Simulation summary

| Crystal | Space group | System | Functional | Remark | Result |
|---|---|---|---|---|---|
| AlGa4As5 | Cm, monoclinic | - | PBEsol | doubtful: it relaxed to a cell whose proportions differ from the given one's by over 8% | bulk modulus B 71 GPa |
| TiGe2O6 | C2, monoclinic | (001) slab, 5.8 Å slab | r²SCAN+rVV10 | - | E_vac − E_VBM 7.49 eV |